r²SCAN predicts that Ti2AlC (R3m) has a vibrational free energy (50 K) of 65 meV/atom, a vibrational free energy (100 K) of 64 meV/atom, a vibrational free energy (200 K) of 57 meV/atom, a vibrational free energy (298 K) of 42 meV/atom, a vibrational free energy (600 K) of -41 meV/atom and a vibrational free energy (1000 K) of -206 meV/atom.

r2SCAN+rVV10 gives Ca2In2S5 (P-3m1) a vibrational free energy (50 K) of 36 meV/atom, a vibrational free energy (100 K) of 33 meV/atom, a vibrational free energy (200 K) of 16 meV/atom, a vibrational free energy (298 K) of -11 meV/atom, a vibrational free energy (600 K) of -136 meV/atom and a vibrational free energy (1000 K) of -361 meV/atom.